Calculated properties

Formula; System; Functional; Remark; Result
amorphous mixed oxide of indium, gallium and zinc in the atomic proportions 3:2:1; "O atom (bonded to 3 In and 1 Ga; 2.69 Å from the defect) at an O vacancy holding one H (charge -1; as H on metal; the missing O was bonded to 2 In and 1 Ga; nearest metals In at 1.9 Å, In at 2.1 Å, Ga at 2.4 Å, Ga at 3.3 Å and Ga at 3.4 Å)"; r2SCAN meta-GGA; "such values missed their lab check; a learned potential made the glass; it may ionize in a larger cell; metals trap two of the electrons, and in HSE06 such forms are almost never as stable as charge +1"; "C_Q(¹⁷O) -1.50 MHz; electric field gradient asymmetry parameter 0.47"
amorphous In-Zn oxide (In:Zn = 5:1); "O atom (bonded to 4 In; 3.48 Å from the defect) at interstitial H (charge +1; as a hydroxyl; nearest metals In at 2.6 Å, In at 2.7 Å, In at 2.8 Å, In at 2.9 Å and In at 3.0 Å)"; r2SCAN meta-GGA; "such values missed their lab check; a learned potential made the glass; the sign means little, as η is near 1"; "C_Q(¹⁷O) -2.02 MHz; electric field gradient asymmetry parameter 0.94"
amorphous mixed oxide of indium, gallium and zinc in the atomic proportions 2:1:3; "O atom (bonded to 2 In and 2 Zn; 3.63 Å from the defect) at an O vacancy (charge 0; the missing O was bonded to 3 In and 1 Zn; nearest metals In at 1.7 Å, Zn at 1.9 Å, In at 2.5 Å, In at 2.6 Å and In at 3.2 Å)"; r2SCAN meta-GGA; "such values missed their lab check; a learned potential made the glass; includes a lasting rearrangement of the glass"; "C_Q(¹⁷O) -2.87 MHz; electric field gradient asymmetry parameter 0.30"
amorphous indium-gallium oxide (3:1 In:Ga); "O atom (bonded to 4 In; 2.87 Å from the defect) at interstitial H (charge +1; as a hydroxyl; nearest metals In at 2.7 Å, In at 2.7 Å, In at 2.8 Å, In at 2.9 Å and In at 3.0 Å)"; LAK on r2SCAN geometries; "such values missed their lab check; a learned potential made the glass; includes a lasting rearrangement of the glass"; C_Q(¹⁷O) -2.93 MHz
amorphous In-Ga-Zn oxide (In:Ga:Zn = 1:2:1); O atom (bonded to 1 In and 2 Ga at 1.82 to 2.10 Å) (the highest in coupling of 3 such), defect-free, quenched sample 5; LAK on r2SCAN geometries; "such values missed their lab check; a learned potential made the glass"; C_Q(¹⁷O) 5.08 MHz
amorphous In-Ga-Zn oxide (In:Ga:Zn = 5:1:3); "O atom (bonded to 3 In and 1 Ga; 3.42 Å from the defect) at an O vacancy holding one H (charge -1; as H on metal; the missing O was bonded to 2 In and 2 Zn; nearest metals In at 1.6 Å, In at 2.0 Å, Zn at 2.1 Å, Zn at 3.2 Å and Zn at 3.5 Å)"; LAK on r2SCAN geometries; "such values missed their lab check; a learned potential made the glass; metals trap two of the electrons, and in HSE06 such forms are almost never as stable as charge +1"; C_Q(¹⁷O) -2.67 MHz
amorphous-phase Ga2O3; "O atom (bonded to 3 Ga; 3.46 Å from the defect) (the higher in coupling of 2 such) at an O vacancy (charge +2; the missing O was bonded to 3 Ga; nearest metals Ga at 1.6 Å, Ga at 2.0 Å, Ga at 2.1 Å, Ga at 3.6 Å and Ga at 3.6 Å)"; LAK on r2SCAN geometries; "such values missed their lab check; a learned potential made the glass; includes a lasting rearrangement of the glass"; C_Q(¹⁷O) 5.99 MHz
amorphous In-Ga-Zn oxide (In:Ga:Zn = 10:1:1); "O atom (bonded to 2 In and 1 Ga; to 3 In and 1 Ga without the defect; 3.09 Å from the defect) at interstitial H (charge -1; as a hydroxyl; nearest metals Ga at 2.7 Å, Zn at 2.7 Å, In at 2.8 Å, In at 3.0 Å and In at 3.2 Å)"; LAK on r2SCAN geometries; "such values missed their lab check; a learned potential made the glass; it may ionize in a larger cell; metals trap two of the electrons, and in HSE06 such forms are almost never as stable as charge +1; includes a lasting rearrangement of the glass"; C_Q(¹⁷O) 5.05 MHz
amorphous gallium-zinc oxide (1:5 Ga:Zn); "O atom (bonded to 1 Ga and 2 Zn; 2.91 Å from the defect) at an O vacancy holding two H (charge +2; as one H on metal and a hydroxyl; the missing O was bonded to 1 Ga and 3 Zn; nearest metals Ga at 1.8 Å, Zn at 1.9 Å, Zn at 2.5 Å, Ga at 3.2 Å and Zn at 3.2 Å)"; HSE06 on r2SCAN geometries; "such values missed their lab check; a learned potential made the glass"; C_Q(¹⁷O) 3.66 MHz
amorphous gallium-zinc oxide (1:2 Ga:Zn); O atom (bonded to 1 Ga and 3 Zn at 1.87 to 2.06 Å) (the higher in coupling of 2 such), defect-free, quenched sample 6; LAK on r2SCAN geometries; "such values missed their lab check; a learned potential made the glass"; C_Q(¹⁷O) 3.02 MHz
amorphous mixed oxide of indium, gallium and zinc in the atomic proportions 1:1:2; "O atom (bonded to 1 In, 1 Ga and 1 Zn; 3.90 Å from the defect) at interstitial H (charge -1; as H on metal; nearest metals Zn at 1.8 Å, Zn at 1.8 Å, Zn at 2.5 Å, Zn at 2.7 Å and In at 3.0 Å)"; r2SCAN meta-GGA; "such values missed their lab check; a learned potential made the glass; usually not the lowest form at this charge"; "C_Q(¹⁷O) 3.72 MHz; electric field gradient asymmetry parameter 0.55"
amorphous In-Ga-Zn oxide (In:Ga:Zn = 2:1:2); "O atom (bonded to 1 In, 1 Ga and 1 Zn; 3.67 Å from the defect) at interstitial H (charge +1; as a hydroxyl; nearest metals In at 2.6 Å, Zn at 2.7 Å, In at 2.7 Å, Ga at 2.7 Å and In at 3.0 Å)"; r2SCAN meta-GGA; "such values missed their lab check; a learned potential made the glass"; "C_Q(¹⁷O) 5.50 MHz; electric field gradient asymmetry parameter 0.80"
amorphous mixed oxide of indium, gallium and zinc in the atomic proportions 5:1:6; "O atom (bonded to 2 In and 2 Zn; 2.84 Å from the defect) at interstitial H (charge +1; as a hydroxyl; nearest metals Zn at 2.4 Å, In at 2.5 Å, In at 2.6 Å, In at 2.7 Å and In at 3.0 Å)"; r2SCAN meta-GGA; "such values missed their lab check; a learned potential made the glass; the structure isn't a minimum in HSE06"; "C_Q(¹⁷O) 1.70 MHz; electric field gradient asymmetry parameter 0.19"
amorphous mixed oxide of indium, gallium and zinc in the atomic proportions 2:2:1; "O atom (bonded to 3 In; 3.62 Å from the defect) at interstitial H (charge -1; as a hydroxyl; nearest metals In at 2.6 Å, Ga at 2.7 Å, In at 2.8 Å, Ga at 2.8 Å and In at 2.8 Å)"; HSE06 on r2SCAN geometries; "such values missed their lab check; a learned potential made the glass; metals trap two of the electrons, and in HSE06 such forms are almost never as stable as charge +1; includes a lasting rearrangement of the glass"; C_Q(¹⁷O) 5.55 MHz
amorphous indium-gallium oxide (2:1 In:Ga); O atom (bonded to 3 In at 2.03 to 2.11 Å) (the lower in coupling of 2 such), defect-free, quenched sample 7; LAK on r2SCAN geometries; "such values missed their lab check; a learned potential made the glass"; C_Q(¹⁷O) 3.95 MHz
amorphous mixed oxide of indium, gallium and zinc in the atomic proportions 1:3:6; O atom (bonded to 1 Ga and 3 Zn at 1.93 to 2.07 Å), defect-free, quenched sample 7; LAK on r2SCAN geometries; "such values missed their lab check; a learned potential made the glass"; C_Q(¹⁷O) 1.15 MHz
amorphous gallium-zinc oxide (1:1 Ga:Zn); "O atom (bonded to 2 Ga and 1 Zn; 3.35 Å from the defect) at interstitial H (charge +1; as a hydroxyl; nearest metals Ga at 2.4 Å, Zn at 2.7 Å, Ga at 2.8 Å, Zn at 2.8 Å and Ga at 3.4 Å)"; HSE06 on r2SCAN geometries; "such values missed their lab check; a learned potential made the glass; the sign means little, as η is near 1"; C_Q(¹⁷O) -4.57 MHz
amorphous Ga-Zn oxide (Ga:Zn = 5:1); "O atom (bonded to 3 Ga; 3.60 Å from the defect) at interstitial H (charge -1; as a hydroxyl; nearest metals Ga at 2.3 Å, Ga at 2.4 Å, Ga at 2.6 Å, Ga at 2.7 Å and Zn at 3.1 Å)"; HSE06 on r2SCAN geometries; "such values missed their lab check; a learned potential made the glass; metals trap two of the electrons"; C_Q(¹⁷O) 6.44 MHz
amorphous In-Ga oxide (In:Ga = 1:2); "O atom (bonded to 1 In and 2 Ga; 3.03 Å from the defect) at an O vacancy (charge +2; the missing O was bonded to 3 Ga; nearest metals Ga at 2.1 Å, Ga at 2.4 Å, Ga at 2.5 Å, In at 3.2 Å and Ga at 3.3 Å)"; LAK on r2SCAN geometries; "such values missed their lab check; a learned potential made the glass"; C_Q(¹⁷O) 5.29 MHz
amorphous mixed oxide of indium, gallium and zinc in the atomic proportions 2:3:1; "O atom (bonded to 2 In and 2 Ga; 2.87 Å from the defect) at interstitial H (charge -1; as a hydroxyl; nearest metals Zn at 2.2 Å, In at 2.4 Å, In at 2.6 Å, In at 2.8 Å and Ga at 3.3 Å)"; HSE06 on r2SCAN geometries; "such values missed their lab check; a learned potential made the glass; metals trap two of the electrons, and in HSE06 such forms are almost never as stable as charge +1"; C_Q(¹⁷O) 2.59 MHz
amorphous gallium-zinc oxide (2:1 Ga:Zn); O atom (bonded to 2 Ga and 1 Zn at 1.83 to 1.98 Å) (the lower in coupling of 2 such), defect-free, quenched sample 8; LAK on r2SCAN geometries; "such values missed their lab check; a learned potential made the glass; the sign means little, as η is near 1"; C_Q(¹⁷O) -5.37 MHz
amorphous mixed oxide of indium, gallium and zinc in the atomic proportions 3:1:1; "O atom (bonded to 2 In and 1 Ga; to 2 In, 1 Ga and 1 Zn without the defect; 2.29 Å from the defect) at an O vacancy (charge +2; the missing O was bonded to 1 In and 2 Ga; nearest metals Ga at 2.1 Å, Ga at 2.2 Å, In at 2.8 Å, In at 3.4 Å and In at 3.5 Å)"; r2SCAN meta-GGA; "such values missed their lab check; a learned potential made the glass"; "C_Q(¹⁷O) 4.84 MHz; electric field gradient asymmetry parameter 0.71"
amorphous indium-zinc oxide (1:1 In:Zn); "O atom (bonded to 4 In; 3.51 Å from the defect) at an O vacancy with one H 4.1 Å away (charge -1; as H on metal; the missing O was bonded to 2 In and 2 Zn; the metals nearest to the vacant site are Zn at 1.6 Å, In at 1.8 Å, In at 2.5 Å, In at 3.1 Å and Zn at 3.3 Å)"; r2SCAN meta-GGA; "such values missed their lab check; a learned potential made the glass; metals trap two of the electrons, and in HSE06 such forms are almost never as stable as charge +1"; "C_Q(¹⁷O) 2.42 MHz; electric field gradient asymmetry parameter 0.24"
amorphous InGaZnO4; "O atom (bonded to 1 In, 1 Ga and 2 Zn; to 1 Ga and 3 Zn without the defect; 2.51 Å from the defect) at interstitial H (charge -1; as H on metal; nearest metals Ga at 1.7 Å, Zn at 1.7 Å, Zn at 2.7 Å, Ga at 3.3 Å and Ga at 3.3 Å)"; HSE06 on r2SCAN geometries; "such values missed their lab check; a learned potential made the glass; usually not the lowest form at this charge; includes a lasting rearrangement of the glass"; C_Q(¹⁷O) -1.95 MHz